First-principles data

the (100) monoclinic TlV3O9 surface (Cc) was studied in r2SCAN+rVV10, where its surface energy per unit area equals 0.66 J/m². Within DFT (r2SCAN), the (10-12) hexagonal CaInSn surface (P63mc) is found to have a surface energy per unit area of 0.48 J/m². Within DFT (r2SCAN), the (01-15) rhombohedral KBaIn2Nb4O12 surface (R-3m) is found to have a surface energy per unit area of 0.84 J/m². Within DFT (r2SCAN), the (20-1) monoclinic Ga2OF4 surface (P21/c) is found to have a surface energy per unit area of 0.77 J/m². The (010) surface of CTe2 (Cmce) was studied in r2SCAN+rVV10, where its surface energy per unit area equals 0.18 J/m². the (110) tetragonal SrPbTi2O6 surface (I4mm) was studied in r2SCAN+rVV10, where its surface energy per unit area equals 1.24 J/m². the (001) tetragonal Si16BC14N surface (P-42m) was studied in DFT (r2SCAN) (remark: may be polar), where its surface energy per unit area equals 2.62 J/m². the (21-31) rhombohedral ordered In1.5Ga0.5O3 surface (R-3) was studied in DFT (r2SCAN) (remark: may be polar), where its surface energy per unit area equals 1.25 J/m². the (114) tetragonal LaZnPO surface (P4/nmm) was studied in r2SCAN+rVV10, where its surface energy per unit area equals 1.11 J/m². the (101) monoclinic Ca3Al2N4 surface (C2/c) was studied in DFT (r2SCAN), where its surface energy per unit area equals 1.17 J/m². Within r2SCAN+rVV10, the (010) orthorhombic ordered TlSe0.5S0.5 surface (Fmmm) is found to have a surface energy per unit area of 0.31 J/m². Within DFT (r2SCAN), the (0001) hexagonal LiTiAlB6 surface (P6mm) is found to have a surface energy per unit area of 1.04 J/m². Within DFT (r2SCAN), the (20-1) surface of Ca3Ni8ScO16 (Pm) is found to have a surface energy per unit area of 1.88 J/m². the (100) monoclinic BaPbZrPoO6 surface (C2/c) was studied in DFT (r2SCAN) (remark: perhaps lowered by a distortion), where its surface energy per unit area equals 0.63 J/m². the (11-2) monoclinic CsInSb4 surface (C2) was studied in r2SCAN+rVV10 (remark: may be polar), where its surface energy per unit area equals 0.38 J/m². Within DFT (r2SCAN), the (11-23) surface of Mn2Co4AlSn (R-3m) is found to have a surface energy per unit area of 2.10 J/m². the (112) monoclinic Pd8Pt2Ga surface (C2/m) was studied in DFT (r2SCAN), where its surface energy per unit area equals 1.53 J/m². The (310) surface of Ta2NbB2 (Cmmm) was studied in DFT (r2SCAN), where its surface energy per unit area equals 3.50 J/m². Within DFT (r2SCAN), the (100) surface of half-Heusler TiNiPb (F-43m) (no spin) is found to have a surface energy per unit area of 1.72 J/m². the (001) tetragonal Mg2NiBeGe2 surface (P-4m2) (non-spin-polarized) was studied in DFT (r2SCAN), where its surface energy per unit area equals 0.87 J/m². Within DFT (r2SCAN), the (021) monoclinic Bi8TiF6 surface (C2/m) (remark: perhaps lowered by a distortion) is found to have a surface energy per unit area of 0.12 J/m². the (11-21) hexagonal ordered W1.5Mo0.5ReC3 surface (P-6) was studied in DFT (r2SCAN), where its surface energy per unit area equals 3.70 J/m². the (210) cubic NaAuGe2Cl6 surface (Pa-3) was studied in DFT (r2SCAN), where its surface energy per unit area equals 0.12 J/m². Within DFT (r2SCAN), the (111) orthorhombic NiGe surface (non-spin-polarized) is found to have a surface energy per unit area of 1.43 J/m².